Computed values

## Cs<sub>2</sub>SrZn<sub>2</sub>S<sub>4</sub> (C2/m)
PET-OMAD-S+D3(BJ) (machine-learned potential) results
elastic-constant Debye temperature T<sub>D</sub>: 247.3 K

## Ag2SnS2Te (Cmc21)
DFT-PBEsol results
elastic-constant Debye temperature T<sub>D</sub>: 176.1 K

## PtAlSn (F-43m)
DFT-PBEsol results
elastic-constant Debye temperature T<sub>D</sub>: 240.3 K

## MgTaRh<sub>2</sub> (P4/mmm)
DFT-PBEsol results
elastic-constant Debye temperature T<sub>D</sub>: 305.9 K

## LuScAl<sub>2</sub>O<sub>6</sub> (R3)
DFT-PBEsol results
elastic-constant Debye temperature T<sub>D</sub>: 621.5 K

## Ni<sub>2</sub>AuGa (P4/mmm)
hybrid DFT (HSE06) results
elastic-constant Debye temperature T<sub>D</sub>: 351.1 K

## AlGaSb2O8 (P2)
SevenNet-l3i5 (machine-learned potential) results
elastic-constant Debye temperature T<sub>D</sub>: 611.3 K

## TiIn (Pmma)
DFT-PBEsol results
elastic-constant Debye temperature T<sub>D</sub>: 323.2 K

## CaPtAs<sub>2</sub>O<sub>8</sub> (C2/m)
DFT-PBEsol results
elastic-constant Debye temperature T<sub>D</sub>: 368.0 K

## In<sub>3</sub>NPAs (Imm2)
DFT (r2SCAN) results
elastic-constant Debye temperature T<sub>D</sub>: 289.3 K

## Pt3Cd (P4/mmm)
hybrid DFT (HSE06) results
elastic-constant Debye temperature T<sub>D</sub>: 247.6 K

## RbScIn<sub>2</sub>I<sub>6</sub> (R3)
DFT-PBEsol results
elastic-constant Debye temperature T<sub>D</sub>: 68.12 K